First-principles data

CsCu2PaS4 [C2/m, monoclinic] (elements: Cs and Pa) was studied in HSE, where its energy cost of the most favourable interchange of one cesium atom and one protactinium atom equals 5.29 eV.